Simulation summary

We ran r²SCAN on V2CoAl (No. 139) and found that its interband ε2 at 0.5 eV is 57, its interband ε2 at 0.75 eV is 49, its interband ε2 at 1 eV is 35, its interband ε2 at 1.25 eV is 28, its interband ε2 at 1.5 eV is 28 and its interband ε2 at 2 eV is 31.